Calculated properties

| crystal | symmetry | system | method | mean electron effective mass [m_e] | experimental value |
|---|---|---|---|---|---|
| Na3As-type trilithium phosphide | - | +1.5% isotropic strain within the (112̄0) plane | r2SCAN meta-GGA | 0.31 | - |
| cubic tripotassium bismuthide | - | P = 1.5 GPa | LDA (VWN) | 0.06 | - |
| ScAuO₂ | P6₃/mmc | - | AM05 | 0.61 | - |
| zinc blende indium monophosphide | - | P = 2 GPa | r2SCAN meta-GGA | 0.08 | InP (zincblende, F-43m) at ambient pressure: electron mass = 0.077 m_e (300 K) |
| ordered Ga₀.₅Al₀.₅N | R3m | +1.6% isotropic strain within the (0001) plane | r2SCAN meta-GGA | 0.23 | - |
| zinc blende ZnS | - | +1% [110] uniaxial strain | r2SCAN meta-GGA | 0.20 | unstrained ZnS (zincblende, F-43m): electron mass = 0.34 m_e (average mass at zone centre) |
| K₄Li₄TeS₃ | I4mm | - | DFT (PBEsol) | 0.31 | - |
| cubic strontium difluoride | Fm3̄m | P = 10 GPa | SCAN | 0.52 | - |
| rock salt magnesium selenide | Fm3̄m | +1.5% [110] uniaxial strain | RPBE+D3+SOC | 0.30 | - |
| AlBN₂ | P4̄m2 | - | MS2 | 0.41 | - |
| AlBNAs | R3m | - | LAK | 0.38 | - |
| half-Heusler TaFeSb | - | - | TPSS | 0.34 | - |